Calculated properties

## the gas-phase dissociative electron attachment e⁻ + Si2H5(NiPr2) → SiH3SiH2N(CH(CH3)2)CHCH3⁻ (rearranged) + CH3, parent molecule: (diisopropylamino)disilane
CCSD(T)//ωB97X-D3(BJ) results
remark: not checked against measurements
thermochemical threshold Eth(0 K): 2.13 eV

## electron-impact ion-pair formation from gas-phase CH2FCF2 producing CF2⁻ and CH2F⁺, parent molecule: 1,1,2-trifluoroethyl radical
ωB97M-V//ωB97X-D3(BJ) results
remark: not checked against measurements
thermochemical threshold Eth(0 K): 11.13 eV

## the gas-phase dissociative electron attachment e⁻ + InF2(NH2) → InF(NH2) + F⁻
r2SCAN-D4//ωB97X-D3(BJ) results
remark: not checked against measurements
thermochemical threshold Eth(0 K): 1.23 eV

## gas-phase dissociative ionization e⁻ + SiCl3(dmp) → SiCl2(dmp) + Cl⁺ + 2 e⁻, dmp: 3-dimethylaminopropyl
PBE0-D3(BJ)//ωB97X-D3(BJ) results
remark: not checked against measurements
thermochemical threshold Eth(0 K): 17.35 eV

## gas-phase electron-impact dissociative ionization CH2Cl2 + e⁻ → Cl⁺ + CH2Cl + 2e⁻
B2GP-PLYP-D3(BJ)//ωB97X-D3(BJ) results
remark: this method's mean absolute error is over its lab check's limit
thermochemical threshold Eth(0 K): 16.13 eV

## gas-phase ion-pair formation e⁻ + nOctSH → CH3CH2CH2CH2CH2CH2CH2CHSH⁺ + H⁻ + e⁻, parent molecule: 1-octanethiol
ωB97M-V//ωB97X-D3(BJ) results
remark: not checked against measurements
thermochemical threshold Eth(0 K): 9.78 eV

## ion-pair production in the gas phase (e + Y(SiH3)Cl2 → YCl2⁺ + SiH3⁻ + e)
B2GP-PLYP-D3(BJ)//ωB97X-D3(BJ) results
remark: not checked against measurements
thermochemical threshold Eth(0 K): 7.77 eV

## gas-phase electron-impact dissociative ionization e + NbOF → NbF⁺ + O + 2e
r2SCAN-D4//ωB97X-D3(BJ) results
remark: not checked against measurements
thermochemical threshold Eth(0 K): 14.95 eV

## gas-phase dissociative ionization e⁻ + Hf(NMe2)2(NEtMe) → Hf(NMe2)(NEtMe)⁺ (rearranged) + NMe2 + 2 e⁻
PBE0-D3(BJ)//ωB97X-D3(BJ) results
remark: not checked against measurements
thermochemical threshold Eth(0 K): 9.16 eV

## gas-phase dissociative electron attachment e⁻ + HfCp(NMe2)3 → Hf(NMe2)3 + Cp⁻
PBE0-D3(BJ)//ωB97X-D3(BJ) results
remark: not checked against measurements
thermochemical threshold Eth(0 K): 2.49 eV

## H⁻ + CH2Br⁺ ion-pair channel of gas-phase CH3Br under electron impact
B2GP-PLYP-D3(BJ)//ωB97X-D3(BJ) results
remark: not checked against measurements
thermochemical threshold Eth(0 K): 12.25 eV

## F⁻ + ClO3⁺ ion-pair channel of gas-phase ClO3F under electron impact
PBE0-D3(BJ)//ωB97X-D3(BJ) results
remark: not checked against measurements
thermochemical threshold Eth(0 K): 10.53 eV